Br1 I2 Sc1 (space group C2/m, no. 12), at a pressure of 6 GPa | r²SCAN+D3(BJ) | volume 29.2 Å³ per atom
Ga1 In1 Y2 (space group Amm2, no. 38) | r²SCAN | density 5.758 g/cm³ | mean distance to the nearest neighbour 2.927 Å | lattice constant a 4.191 Å | lattice constant b 4.469 Å | lattice constant c 11.16 Å | mean distance from the Ga site to its 9 nearest neighbours 3.088 Å
AgGa4AlSe8 (space group P-42m) | PBEsol (remark: doubtful) | static dielectric constant 11.6
Al5 As3 In2 N4 (space group Cm, no. 8) | PBEsol (remark: without LO-TO splitting) | highest zone-center phonon frequency 689 cm⁻¹